DFT results

GaInAl2N4 (C2/m, No. 12), +1.5% uniaxial strain along [001] / HSE06 hybrid DFT / V/N 9.7 Å³ per atom
Pb2HgS2Cl2 (C2/m, No. 12), +3% biaxial strain in the (001) plane / DFT (PBEsol) (remark: doubtful: it relaxed to a cell whose proportions differ from the given one's by over 8%) / theoretical smallest direct gap 2.040 eV
Cs3AuGe4 (Pmmn, No. 59), -0.5% uniaxial strain along [010] / r2SCAN meta-GGA / energy difference ΔE with respect to the unstrained lattice 0.112 meV atom⁻¹ / uniaxial stress (+ tensile, − compressive) -0.113 GPa
NiCu2Al3 (P4/mmm, No. 123) / SevenNet-0 (machine-learned potential) (remark: doubtful: it relaxed to a cell whose proportions differ from the given one's by over 8%) / Hill shear modulus 25.43 GPa / Hill Young's modulus EH 71.44 GPa / elastic modulus C11 168.2 GPa / elastic modulus C12 125.0 GPa / elastic modulus C13 109.2 GPa / elastic modulus C33 128.8 GPa
Pt6Pd5Si (Cmmm, No. 65), on the lattice of Pt6Ni5Si / r2SCAN meta-GGA / mean nearest-neighbour distance 2.565 angstrom / avg. NN distance at the Pd site (12 neighbors) 2.662 angstrom
Ti2NbMn3 (P4/mmm, No. 123) / SCAN / V/N 13.3 Å³ per atom
Ru4PtNi (P3m1, No. 156) / HSE06 hybrid DFT / V/N 13.2 Å³ per atom
CoP2O6 (P-31m, No. 162) / DFT (PBEsol) (remark: not the ground state) / Hill shear modulus 111.5 GPa / Hill Young's modulus EH 282.7 GPa / elastic modulus C11 498.4 GPa / elastic modulus C12 185.0 GPa / elastic modulus C13 81.31 GPa / elastic modulus C33 263.3 GPa